Simulation summary

LAK on r2SCAN geometries run on a-InGaZnO4, Ga atom (bonded to 4 O; 3.38 Å from the defect) at interstitial H (charge +1; as a hydroxyl; nearest metals Ga at 2.3 Å, Zn at 2.4 Å, Zn at 2.6 Å, In at 2.8 Å and In at 2.8 Å) (remark: such values missed their lab check; a learned potential made the glass; includes a lasting rearrangement of the glass; the sign means little, as η is near 1) finished: quadrupole interaction constant C_Q of the ⁷¹Ga nucleus = -17.0 MHz